Simulation summary

We ran rMS-RPBEl on TiTa<sub>2</sub>Mo in P4/mmm and found that its density of states within about 0.2 eV of the Fermi energy is 1.320 states/eV per atom, its mean Fermi speed is 3.904 10⁵ m/s and its ΔE relative to Immm is 15.13 meV per atom.
When Nb<sub>8</sub>Ti in I4/mmm ((100) biaxial strain, ε = -1.2%) is calculated with PET-OMat-S (machine-learned potential), the volume per atom is 18.0 Å^3/atom.
We ran TM on BaMg<sub>2</sub>LaFe in P4/mmm and found that its density of states within about 0.2 eV of the Fermi energy is 0.904 states/eV per atom.
We ran HSE06+BSE on KAlSe<sub>2</sub> in I4/mcm ((001) biaxial strain, ε = +1.2%) and found that its spectral reflectance at 589 nm is 17.14 % and its real refractive index (589 nm) is 2.413.
We ran r2SCAN on PdPt6Ni5 in Immm and found that its ρ is 16.09 g/cm3, its nearest-neighbor distance averaged over all atoms is 2.608 Å, its unit-cell parameter a is 3.846 Å, its lattice constant b is 7.325 Å, its lattice parameter c is 11.50 Å and its average of the 12 shortest interatomic distances from the Pd site is 2.715 Å.
We ran MACE-MPA-0 (machine-learned potential) on MgRh4CoGa2 in P4/mmm (+1.2% shear strain between [001] and [110]) and found that its strain energy is 0.635 meV per atom and its shearing stress (τ) is 1.214 GPa.
We ran PBEsol on Ag<sub>4</sub>Au<sub>4</sub>Al in Cm and found that its density of states within about 0.2 eV of the Fermi energy is 0.306 states/eV per atom.
We ran PBEsol on Ba3IrO5 in Immm and found that its calculated energy gap is 0.00 eV.
As measured, YScO3 (phase not stated) has a band gap of 5.8 eV (film, co-sputtered on Ge). We ran HSE06 on yttrium scandate (YScO<sub>3</sub>) in Pnma and found that its calculated energy gap is 6.30 eV.
When RbKNaSb in P6<sub>3</sub>mc is calculated with LDA, the electron effective mass m* is 0.12 m_0.
When Ba2AgNiSb2 in P-6m2 is calculated with MACE-MPA-0 (machine-learned potential), the bulk modulus B<sub>0</sub> is 45 GPa.
We ran r2SCAN on Be<sub>8</sub>CoIrAl<sub>2</sub> in P-4m2 (at 6 GPa) and found that its hole effective mass (harmonic mean over directions) is 0.306 m_0 and its median of the optical transition energies is 3.092 eV.
When LaFeN<sub>2</sub> in P3<sub>1</sub>21 is calculated with HSE06, the maximum site-projected spin moment is 2.755 Bohr magnetons.
We ran HSE06 on low-temperature monoclinic barium bismuthate in P2<sub>1</sub>/c (under biaxial strain of +3% in the (001) plane, other dimensions fixed) and found that its calculated minimum direct band gap is 1.634 eV.
We ran BEEF-vdW on vanadium monoxide (VO) in I-4m2 and found that its net magnetic moment μ is 0.00 μB/atom.
We ran SCAN+rVV10 on ZrTiSe<sub>2</sub>S<sub>2</sub> in P2/m ((100) biaxial strain, ε = +1.5%) and found that its calculated minimum direct band gap is 0.591 eV.